First-principles data

CaF2 (Fm-3m) by HSE06 → computed band gap 9.46 eV; vs experimental value: band gap 12.0 eV (298 K)
Be11NiSe12 (#43) by r²SCANh → computed band gap 1.62 eV
Rb3GdHf2O4N2 (C2/m) by HSE06 → computed band gap 3.13 eV
Cl2Cs2O3PtTe (#2) by HSE06 → computed band gap 3.10 eV
Cs2LuS8Si2Y (#4), start: r²SCAN by GW (G0W0@r²SCAN) → computed band gap 4.77 eV
Cs2MgSi4Te8 (I-42m) by HSE06 → computed band gap 2.30 eV
B7Bi2N7Zn3 (#143) by HSE06 → computed band gap 2.77 eV
MnO6Ta2 (#136) by r²SCANh → computed band gap 2.75 eV
F2Hg (#225) by HSE06 → computed band gap 2.90 eV
Au2HfMgO4 (#10) by r2SCAN → computed band gap 1.75 eV
Al23GdGe5O48Ti (#1) by HSE06 → computed band gap 4.54 eV
AgCaCl3 (#161) by HSE06 → computed band gap 4.28 eV